Simulation summary

5-layer stack of BN in Ab Ca Ac Ba Ab stacking, stacking notation starts at the bottom, capitals mark anions | optB86b-vdW (remark: not checked against measurements) | lattice constant set equal to that of the freestanding monolayer 2.510 angstrom | interlayer binding energy per interface 25.45 meV Å⁻² | ΔV (top vacuum − bottom vacuum) -290.8 mV | perpendicular 2D polarization P⊥ (positive from bottom to top) -2.575 pC/m
5-layer stack of MoS2 in AbA BcB CbC AcA CbC stacking, stacking notation starts at the bottom, capitals mark anions | LDA (remark: not checked against measurements) | lattice constant set equal to that of the freestanding monolayer 3.120 angstrom | ΔV (top vacuum − bottom vacuum) -84.4 mV | perpendicular 2D polarization P⊥ (positive from bottom to top) -0.747 pC/m